Calculated properties

Within the RPA on a second structure type (on r2SCAN's orbitals), LiBeP (P6_3/mmc) (type: half-Heusler) is found to have a relative energy of the half-Heusler form by the RPA of 46 meV per atom and an absolute RPA energy difference from the half-Heusler form of 46 meV per atom. Within the RPA on a second structure type (on r2SCAN's orbitals), NaCdAs (P-62m) is found to have a relative energy of the half-Heusler form by the RPA of -13 meV per atom. Within the RPA on a second structure type (on r2SCAN's orbitals), NaRaP (P-62m) is found to have a relative energy of the half-Heusler form by the RPA of 68 meV per atom and an absolute RPA energy difference from the half-Heusler form of 68 meV per atom. NaCaP (P4/nmm) (type: half-Heusler) was studied in the RPA on a second structure type (on r2SCAN's orbitals), where its relative energy of the half-Heusler form by the RPA equals -31 meV per atom and its absolute RPA energy difference from the half-Heusler form equals 31 meV per atom. Within the RPA on a second structure type (on r2SCAN's orbitals), NiRhAs (P4/nmm) is found to have a relative energy of the half-Heusler form by the RPA of 122 meV per atom. Within the RPA on a second structure type (on r2SCAN's orbitals), NaCaSb (P-62m) is found to have a relative energy of the half-Heusler form by the RPA of 1 meV per atom and an absolute RPA energy difference from the half-Heusler form of 1 meV per atom.